Within r2SCAN+rVV10, the etch step (*O)SiF3 + CHF3(g) → *OCHF2 + SiF4(g) (CHF3 breaking the last Si-O back bond; once the site has reacted with 2 HF) on amorphous SiO$_{2}$ slab carrying 4.1 F atoms per nm² of surface (surface Si with pre-reaction bonds to F of 1.56, 1.57 and 1.57 Å and to O of 1.60 Å, of which the 1.60 Å one breaks, lateral cell area 1.45 nm²) (remark: one patch of a glass that a learned potential made; one site of one small amorphous model; the surface is metastable, as it has a lower form) is found to have a change in the cell's outward dipole (at the transition state, from the surface before the step) of -0.50 e Å and a change in the cell's outward dipole (after the step, with any gaseous product gone, from the surface before the step) of 0.13 e Å.
The reaction O-AlMeCl* + H2O2 → O-AlCl(OMe)* + H2O (oxidant's insertion; following O-H* + AlMe2Cl → O-AlMeCl* + CH4; the grafted Al is bonded to one O and two OH of the surface) on hydroxylated Al$_{2}$O$_{3}$(0001) of the α phase, with 15.3 bridging OH groups per nm² (simulation box cross-sectional area: 1.37 nm2) was studied in r2SCAN+rVV10, where its change in the cell's outward dipole (after the step, with any gaseous product gone, from the surface before the step) equals 0.15 e Å.
The reaction NH3(g) + Cl* → NH2* + HCl(g) (exchange with a surface group; the molecule's H atom bonds to the surface group's Cl atom, and the rest of the molecule stays on the surface) at a surface Al atom on otherwise pristine AlN(11$\bar{2}$0) surface (an adjacent N capped with H, A$_{cell}$ = 1.07 nm²) was studied in r2SCAN+rVV10, where its change in the cell's outward dipole (after the step, with any gaseous product gone, from the surface before the step) equals 0.36 e Å.
Within r2SCAN+rVV10, the etch step (*Ge)(*Si)(*SiF)GeF + HF(g) → (*Ge)(*Si)GeF2 + *SiHF (HF breaking the Ge-Si dimer bond) on Si0.5Ge0.5(100)-(2×1), with one F on each dimer atom (at the Ge that starts bonded to F at 1.75, Si at 2.40, Si at 2.47 and Ge at 2.44 Å, whose 2.47 Å bond breaks, 1.22 nm² cell) (remark: one random arrangement of the alloy) is found to have a change in the cell's outward dipole (at the transition state, from the surface before the step) of 0.15 e Å, a Hirshfeld charge of the reacting Ge atom (at the transition state) of 0.28 e, a Hirshfeld charge of the reacting Si atom (at the transition state) of 0.14 e, a Hirshfeld charge of the reacting F atom (at the transition state) of -0.09 e, a Hirshfeld charge of the reacting H atom (at the transition state) of 0.11 e and a change in the cell's outward dipole (with the products adsorbed, from the surface before the step) of 0.07 e Å.
Within r2SCAN+rVV10, the etch step (*Ge)(*GeH)2GeH → the surface without it + GeH2(g) (GeH2 leaving, with its neighbour's H) on H-covered Ge(110) with one adatom bound to each topmost Ge (simulation box with 1.36 nm² in-plane area) (remark: for the first to leave a perfect terrace) is found to have a change in the cell's outward dipole (after the step, with any gaseous product gone, from the surface before the step) of -0.05 e Å.
The etch step (*Si)(*SiF)SiF2 + F2(g) → (*SiF)SiF3 + *SiF (F2 breaking the Si-Si back bond; once the site has reacted with 1 F2) on F-covered Si(110) with one adatom bound to each topmost Si (simulation box with 1.25 nm² in-plane area) was studied in r2SCAN+rVV10, where its change in the cell's outward dipole (after the step, with any gaseous product gone, from the surface before the step) equals -0.10 e Å.
The reaction O-H* + AlCl3 → O-AlCl2* + HCl (first ligand exchange) on hydroxylated ZrO$_{2}$($\bar{1}$11) of the monoclinic phase, with 4.5 bridging OH groups per nm² (simulation box cross-sectional area: 1.33 nm2) was studied in r2SCAN+rVV10, where its change in the cell's outward dipole (after the step, with any gaseous product gone, from the surface before the step) equals -0.37 e Å.
Within r2SCAN+rVV10, the reaction Zn(C2H5)2(g) → ZnC2H5* + C2H5* (dissociative adsorption; ZnC2H5 goes to the P atom and C2H5 to the Ga atom) at two bonded surface atoms (bare Ga and bare P) on clean GaP(110) (1.25 nm² cell) is found to have a change in the cell's outward dipole (with the products adsorbed, from the surface before the step) of 0.28 e Å.